DFT results

| Formula | Case | Method | Remark | Adsorbed-product state energy with respect to the isolated reactants [eV] |
|---|---|---|---|---|
| amorphous SiO2 with a methylated surface, used as a model of SiOCH, having 2.8 Si-CH3 and 1.4 OH per square nanometer | reaction triazole → C2H2N3* + H* (by N-H scission, opening one of the surface's Si-O bonds; triazole = 1,2,4-triazole), lateral cell area: 1.45 nm² | HSE06-D3(BJ)//r²SCAN+rVV10 | not checked against measurements; one patch of a glass that a learned potential made; the slab may have a lower form | 0.43 |